DFT results

| formula | system | functional | remark | E_B(In 3d) − ⟨E_B(In 3d, defect-free film)⟩ [eV] |
|---|---|---|---|---|
| low-density a-InGaZnO4 (ρ = 4.75 g/cm³) | In atom (with a share of the trapped electrons; neighbours O at 2.10, 2.14, 2.33 and 2.48 Å; nearest metal Zn at 2.66 Å; 2.98 Å from the defect) at interstitial H (charge -1; as a hydroxyl; nearest metals Zn at 2.5 Å, In at 2.6 Å, Zn at 2.6 Å, In at 3.0 Å and Zn at 3.0 Å) | HSE06 ΔSCF on r2SCAN geometries | not checked against measurements; a learned potential made the glass; it may ionize in a larger cell; metals trap two of the electrons, and in HSE06 such forms are almost never as stable as charge +1; without the cell's charged background, about 0.2 eV higher per unit of positive charge | -1.05 |